First-principles data

With r²SCAN, we obtain for S3ThV (No. 62) a magnetic moment of 0.00 μB per atom.
With r²SCAN, we obtain for Ca3La4Rh3 (No. 220) a magnetic moment of 0.00 μB per atom.
With r²SCAN, we obtain for Th2Co11Ni6 (R-3m) a magnetic moment of 1.06 μB per atom.
With r²SCAN, we obtain for SmSb2Te (Cmcm) (remark: 4f moments left out) a magnetic moment of 0.00 μB per atom.